Computed values

DFT (r2SCAN) predicts that Ga substituting for Ge (site 4 of 9) in SnGe9Si2 (space group Cm) (1 in 27) has a length of lattice vector a of 13.38 Å, a lattice constant b of 4.014 Å, a c-axis lattice parameter of 11.49 Å, an average of the 4 shortest interatomic distances from the doping site of 2.424 Å and a volume change per atom of 0.019 %.